Simulation summary

DFT (r2SCAN) gives NdTmSiO₅ [C2/c, No. 15] a formation energy of -3.64 eV per atom.
DFT (r2SCAN) gives the (100) surface of IrGa [P213] a work function of 4.89 eV.
r2SCAN+rVV10 predicts that NaAsSeS [Cc, No. 9] has a density of 3.58 g/cm³, an energy above competing phases of -15 meV/atom and a cohesive energy of 3.19 eV/atom.
r2SCAN+rVV10 gives the LaTa₃B₂ (202̄1) surface [P6/mmm, No. 191] a surface energy of 2.43 J/m².
B3LYP-D3(BJ) saddle energies with OrbMol vibrations in transition-state theory predicts that Ge(tBu)Cl2(NMe2), 200 °C has a log10 of the selectivity for oxide of 2.19.
VASP (PBEsol) gives Ge-doped GaAs (2.2×10¹³ cm⁻³) under +0.6% strain (remark: the next with an even envelope) a splitting to the next level of 15.7 meV.
DFT (r2SCAN) predicts that LaTeCl [Pnma, No. 62] has a magnetic moment of 0.00 μB per atom.
DFT-PBEsol gives ⅔ CN + ⅓ N on Si(111) a grafting energy of 0.582 eV per site.
DFT (r2SCAN) predicts that Cs6AcSc(AsO4)4 [C2/m] has a formation energy of -2.17 eV per atom.
DFT-PBE gives the CsCl-type CoBe (210) surface a work function of 4.54 eV.
VASP (PBEsol) gives InAs, doped with 10^19.45 cm⁻³ Zn, grown at 900 °C with anion share 0.66 and 10^−1 bar of hydrogen, annealed at 450 °C a log10 of the holes per cm³ of 19.45, a log10 of the compensating charge per cm³ of 16.47, a log10 of the solubility per cm³ of 21.03 and a supersaturation of -0.649 eV.
DFT (r2SCAN) gives Tb2ThAl6 [P6/mmm] (remark: 4f levels left out) a computed band gap of 0.00 eV.
diode avalanche simulation with ionisation coefficients from HSE06-matched PBE bands and PBE phonons gives a 1 µm AlGaAs₂ film with a doping density of 1 × 10^15 cm^-3 a breakdown voltage of 38.8 V.
B3LYP predicts that Cs4GeO4 [C2/c] has a formation energy of -1.66 eV per atom.
hybrid DFT (HSE06) predicts that RbBaInTe3 [Cmcm] has a computed band gap of 1.39 eV.
DFT (r2SCAN) gives La₃Rh₄Ge₄ [I4/mmm, No. 139] a magnetic moment of 0.09 μB per atom.
VASP (PBE-MBD) predicts that SiF2BrI has a lattice energy of 37.0 kJ/mol, a molar volume of 86.9 cm³/mol and a density of 3.14 g/cm³.
r2SCAN+rVV10 gives Hf₂ReCu [Fm3̄m, No. 225] a magnetic moment of 0.00 μB per atom.
DFT (r2SCAN) gives Na2BaMg(PO4)2 [P-3] a magnetic moment of 0.00 μB per atom.
RPBE gives the (103) surface of DyNi2Ge2 [I4/mmm] (remark: on (103), nearest to Ge) an energy of N2's fragments side by side in RPBE of 1.32 eV.
Our DFT code (r2SCAN) predicts that 3C-SiC:Ga ([Ga] = 10^16.5 cm⁻³, growth temperature 2200 °C, anion share 1) has a log10 of the holes per cm³ of 16.46, an acceptor level of 0.123 eV and a supersaturation of -1.89 eV.
HSE06, with the vacuum from r2SCAN+rVV10 predicts that the chalcopyrite copper gallium disulfide (110) surface [I4̄2d, No. 122] has an ionisation energy by HSE06 of 6.00 eV and an electron affinity by HSE06 at the most stable face of 3.79 eV.
DFT (r2SCAN) predicts that Sr₄Zn₃F₁₄ [P6̄2m, No. 189] has a magnetic moment of 0.00 μB per atom.
the study of a defect in HSE06 (on r2SCAN+rVV10's structures) gives a H interstitial defect in FeAsP₃ [C2/c, No. 15] a defect's donor level by HSE06, below the conduction-band bottom of 0.43 eV and a defect's deepest level by HSE06, from the nearer band edge of 0.43 eV.